Calculated properties

crystal	method	remark	result
amorphous (HfO2)0.52(TiO2)0.324(La2O3)0.156	r2SCAN+rVV10	a learned potential made the glass	density 7.084 g/cm³; Young's modulus 113 GPa; mean coordination of the cations 6.33; mean bond length 2.189 Å; formation energy -3.66 eV/atom
amorphous Nb48Hf26Y20Zr6 oxide	r2SCAN+rVV10	a learned potential made the glass	density 5.919 g/cm³; Young's modulus 94.5 GPa; mean coordination of the cations 6.15; mean bond length 2.095 Å; formation energy -3.31 eV/atom
amorphous (SiO2)0.61(GeO2)0.39	r2SCAN+rVV10	a learned potential made the glass	density 2.802 g/cm³; Young's modulus 54.7 GPa; mean coordination of the cations 4.01; mean bond length 1.670 Å; formation energy -2.47 eV/atom
amorphous Si0.76Sc0.14Mg0.1O1.447N0.255	a learned potential	-	density 2.594 g/cm³; number density 74.34 atoms/nm³; mean coordination of the cations 4.25
amorphous (HfO2)0.543(TiO2)0.266(SiO2)0.128(Ta2O5)0.064	r2SCAN+rVV10	a learned potential made the glass	density 6.946 g/cm³; Young's modulus 119 GPa; mean coordination of the cations 5.73; mean bond length 2.000 Å; formation energy -3.42 eV/atom
amorphous (ZnO)0.705(SnO2)0.259(In2O3)0.036	r2SCAN+rVV10	a learned potential made the glass	density 6.062 g/cm³; Young's modulus 102 GPa; mean coordination of the cations 4.78; mean bond length 2.028 Å; formation energy -1.65 eV/atom
amorphous Si0.62Al0.27Ca0.11O0.933N0.548	r2SCAN+rVV10	a learned potential made the glass	density 2.873 g/cm³; Young's modulus 142 GPa; mean coordination of the cations 4.29; mean bond length 1.833 Å; formation energy -2.34 eV/atom
amorphous (Al2O3)0.664(B2O3)0.206(ZrO2)0.131	r2SCAN+rVV10	a learned potential made the glass	density 3.109 g/cm³; Young's modulus 117 GPa; mean coordination of the cations 4.37; mean bond length 1.778 Å; formation energy -3.08 eV/atom
amorphous (TiO2)0.61(SiO2)0.39	r2SCAN+rVV10	a learned potential made the glass	density 3.103 g/cm³; Young's modulus 76.1 GPa; mean coordination of the cations 4.71; mean bond length 1.798 Å; formation energy -3.13 eV/atom
amorphous Si0.71Al0.29O0.554N0.867	r2SCAN+rVV10	a learned potential made the glass	density 2.895 g/cm³; Young's modulus 179 GPa; mean coordination of the cations 4.03; mean bond length 1.746 Å; formation energy -1.79 eV/atom
amorphous (ZnO)0.724(Ga2O3)0.149(SnO2)0.126	r2SCAN+rVV10	a learned potential made the glass	density 5.664 g/cm³; Young's modulus 102 GPa; mean coordination of the cations 4.52; mean bond length 1.975 Å; formation energy -1.72 eV/atom
amorphous (SiO2)0.734(B2O3)0.266	r2SCAN+rVV10	a learned potential made the glass	density 2.081 g/cm³; Young's modulus 43.6 GPa; mean coordination of the cations 3.58; mean bond length 1.530 Å; formation energy -2.80 eV/atom
amorphous As23Te50Se26.9	a learned potential	-	density 5.128 g/cm³; number density 30.17 atoms/nm³; mean coordination 2.35
amorphous AlO0.704N0.531	r2SCAN+rVV10	a learned potential made the glass	density 3.116 g/cm³; Young's modulus 205 GPa; mean coordination of the cations 4.23; mean bond length 1.846 Å; formation energy -2.36 eV/atom
Fe60Hf8Ge10B22 glass	r2SCAN	a learned potential made the glass	density 8.321 g/cm³; mean coordination 11.7; mean bond length 2.515 Å; formation energy -0.0451 eV/atom
amorphous (Al2O3)0.391(SiO2)0.551(B2O3)0.058	r2SCAN+rVV10	a learned potential made the glass	density 2.635 g/cm³; Young's modulus 93.2 GPa; mean coordination of the cations 4.18; mean bond length 1.714 Å; formation energy -3.02 eV/atom
amorphous Hf0.9Al0.1O1.567N0.255	r2SCAN+rVV10	a learned potential made the glass	density 9.139 g/cm³; Young's modulus 146 GPa; mean coordination of the cations 6.06; mean bond length 2.093 Å; formation energy -3.37 eV/atom
amorphous (TiO2)0.71(Ta2O5)0.29	r2SCAN+rVV10	a learned potential made the glass	density 5.894 g/cm³; Young's modulus 104 GPa; mean coordination of the cations 5.59; mean bond length 1.949 Å; formation energy -3.16 eV/atom
Ca54Ti21Zr18Ni7 glass	r2SCAN	a learned potential made the glass	density 2.770 g/cm³; mean coordination 12.0; mean bond length 3.471 Å; formation energy 0.157 eV/atom
amorphous Ge8As39Te53	r2SCAN+rVV10	a learned potential made the glass	density 5.320 g/cm³; Young's modulus 19.6 GPa; mean coordination 2.59; mean bond length 2.627 Å; formation energy 0.0992 eV/atom
amorphous Si90Y10 oxide	r2SCAN+rVV10	a learned potential made the glass	density 2.533 g/cm³; Young's modulus 61.3 GPa; mean coordination of the cations 4.15; mean bond length 1.703 Å; formation energy -3.03 eV/atom
amorphous Ge22Te39Se39	r2SCAN+rVV10	a learned potential made the glass	density 4.823 g/cm³; Young's modulus 16.3 GPa; mean coordination 2.49; mean bond length 2.526 Å; formation energy -0.0626 eV/atom
amorphous Si0.71Al0.29O0.947N0.605	r2SCAN+rVV10	a learned potential made the glass	density 2.838 g/cm³; Young's modulus 153 GPa; mean coordination of the cations 4.10; mean bond length 1.727 Å; formation energy -2.20 eV/atom
amorphous Ge30As28Si12Se30	r2SCAN+rVV10	a learned potential made the glass	density 4.504 g/cm³; Young's modulus 34.4 GPa; mean coordination 3.13; mean bond length 2.443 Å; formation energy -0.0516 eV/atom